Simulation summary

| formula | symmetry | system | method | result |
|---|---|---|---|---|
| trigonal Al₃InAsSb₃ | #156 | - | SCAN+rVV10 | m_h* (harmonic average over directions) 0.173 m₀ |
| orthorhombic TiLa₃O₄Cl₅ | #62 | -3% equibiaxial strain in (100), other strain components zero | DFT-HSE06 | computed E_g^dir 5.269 eV; m_h* (harmonic average over directions) 0.852 m₀; ΔE vs. the undeformed cell 21.09 meV per atom; mean in-plane stress σ_∥ (positive = tensile) -6.317 GPa |